First-principles data

## Zr4Co4BiSb3 (space group No. 215), neutral Co(i), 24-atom host supercell
rSCAN results
remark: doubtful: the moment doesn't fit the electron count, so bands are partly filled on this k-mesh
net spin moment of the cell: 2.288 μB
largest spin moment on one atom: 1.596 μB

## NbSiAs (space group No. 129), Zr(Nb), sublattice concentration 1/8
r2SCAN+rVV10 results
remark: doubtful: it includes the strain energy of another functional's geometry
substitution energy: -0.49 eV

## In4AlP5 (space group No. 82)
PET-OMAD-S (machine-learned potential) results
lowest optical phonon at the zone centre (negative if imaginary): 73.28 cm⁻¹

## WMo3Se3S3Te2 (space group No. 6)
PBE+D3(BJ) results
mean distance from Se to its 3 nearest neighbours: 2.540 Å
mean distance from S to its 3 nearest neighbours: 2.403 Å